Simulation summary

crystal	system	method	remark	result
the aqueous cleavage of the Si-O bond of Si(OH)3-OH by H2PO4⁻	3 further explicit waters, etchant at 1 mol/L, associative path	LC-ωPBE-D3(BJ)/SMD//B3LYP-D4	this method missed its lab check	Δ‡G at 25 °C (greatest increase from the reactants or any preceding local minimum) 55.3 kJ mol⁻¹; log₁₀(k_TST/s⁻¹) per bond (25 °C, [etchant] = 1 M) 3.1
splitting of the Si–Si linkage of SiH3-SiH3 (a cluster representing silicon) by HF dissolved in water	plus 3 explicit H2O, etchant conc. 1 M, proceeding directly with no adduct on a path other than the lowest found	ωB97M-V/SMD//B3LYP-D4	this method missed its lab check	Δ‡G at 25 °C (greatest increase from the reactants or any preceding local minimum) 112.0 kJ mol⁻¹
hydrolytic cleavage of the Si-O bond in aqueous Si(OSiH3)(CH3)2-OSiH3 (a cluster representing a low-k OSG dielectric)	microsolvated by 3 additional waters, in pure water, associative channel, not the lowest located	PBE0-D3(BJ)/SMD//B3LYP-D4	this method missed its lab check	Δ‡G at 25 °C (greatest increase from the reactants or any preceding local minimum) 127.2 kJ mol⁻¹
cleavage of the Si–O bond by NH3 in water for the Si(OSiH3)2(OH)-OSiH3 cluster model of SiO2	1 M etchant, 3 more waters treated explicitly, associative channel	LC-ωPBE-D3(BJ)/SMD//B3LYP-D4	this method missed its lab check	Δ‡G at 25 °C (greatest increase from the reactants or any preceding local minimum) 108.8 kJ mol⁻¹; log₁₀(k_TST/s⁻¹) per bond (25 °C, [etchant] = 1 M) -6.3